DFT results

## monoclinic HfO2 [P21/c], Ti on Hf's site next to a vacancy of O, on the O site with 3 Hf neighbours at a mean 2.08 Å, net spin 1 μB at charge +1 and 2 μB at charge 0
r2SCAN meta-GGA results
remark: the spin is unsure; the host also self-traps holes; such barriers missed their lab check, and real ones can be far lower
classical h⁺ capture barrier (CCD curve crossing, q_initial = 0): 2.08 eV
Marcus barrier for valence-band hole capture by the 0 charge state: 1.93 eV

## sinoite (Si2N2O), C_N–P_Si complex, charge +1, spin 1/2, about C1 symmetry, nucleus: N with 3 Si at 1.71 to 1.74 Å, 2.84 Å from the atom with the most spin
HSE06 hybrid DFT results
¹⁴N Fermi contact hyperfine constant: 5.57 MHz
nitrogen-14 anisotropic hyperfine parameter (A∥ − a)/2: 1.68 MHz
quadrupolar coupling constant CQ for nitrogen-14: -2.16 MHz
η: 0.07
spin-up minus spin-down electron count in the atom's Voronoi cell: 0.030 electrons
PAW-sphere s spin population of the atom: 0.002 electrons